{"compound": "Sc2AsPO8", "space_group": "#119", "method": "PBE0", "remark": "doubtful: it includes the strain energy of another functional's geometry", "enthalpy of mixing ΔH_mix from the I41/amd end members ScPO4 and ScAsO4 [meV per atom]": 5.244}